monoclinic LaTaO4 (space group C2/c), neutral point defect Li_{i}, 24-atom cell, from the pure elements by r²SCAN (remark: doubtful: it includes the strain energy of another functional's geometry) => defect formation energy 1.02 eV
hexagonal CuO (space group P63mc) by LDA => D(E) averaged from about 0.4 eV below to about 0.4 eV above E_F 1.002 states/eV per atom
Janus SnSSe (space group P3m1) by HSE06@PBE => theoretical direct gap E_g,dir 1.986 eV
B1 GaN, neutral point defect V_{Ga}, 32-atom cell by WC (remark: doubtful: the moment doesn't fit the electron count, so bands are partly filled on this k-mesh) => total spin moment per cell 1.394 Bohr magnetons, maximum spin magnetic moment on a single atom 0.119 Bohr magnetons